First-principles data

HSE06 hybrid DFT predicts that triclinic SrTeSe2 (P1) has a theoretical VBM–CBM gap of 0.91 eV.

HSE06 hybrid DFT gives orthorhombic KSrVO4 (potassium strontium orthovanadate) (P212121) a theoretical VBM–CBM gap of 5.50 eV.

HSE06 hybrid DFT predicts that trigonal ScHgCsF6 (P312) has a theoretical VBM–CBM gap of 5.43 eV.

HSE06 hybrid DFT gives tetragonal In2CuAsS2 (I-4m2) a theoretical VBM–CBM gap of 0.64 eV.

GW (G0W0@r2SCAN) gives monoclinic Mg6SeS5 (C2/m) a theoretical VBM–CBM gap of 4.46 eV.

HSE06 hybrid DFT gives monoclinic Ag3TlBr6Cl2 (C2/m) a theoretical VBM–CBM gap of 0.00 eV.

r2SCAN+rVV10 gives monoclinic Na5RbI6 (C2/m) a theoretical VBM–CBM gap of 4.29 eV.

r2SCAN meta-GGA predicts that orthorhombic Fe10HfLa (Pmmm) has a theoretical VBM–CBM gap of 0.00 eV.

HSE06 hybrid DFT gives C5H11Cl2N3 (P21) a theoretical VBM–CBM gap of 5.71 eV.

r2SCAN meta-GGA predicts that monoclinic Cu2Ni4Y3 (C2/m) has a theoretical VBM–CBM gap of 0.00 eV.

r2SCAN meta-GGA predicts that tetragonal GaZn4Y5 (P4/mmm) has a theoretical VBM–CBM gap of 0.00 eV.

HSE06 hybrid DFT gives monoclinic TaPbCsO4 (P21/m) a theoretical VBM–CBM gap of 4.25 eV.